ZrNi12In3 (space group P4/mmm) by r2SCAN → zirconium 4d occupation number per atom 3.3, DOS-weighted average of E − EF over occupied Zr 4d states -2.98 eV, nickel 3d occupation number per atom 8.9, DOS-weighted average of E − EF over occupied Ni 3d states -1.77 eV, indium 5s occupation number per atom 1.3, DOS-weighted average of E − EF over occupied In 5s states -6.64 eV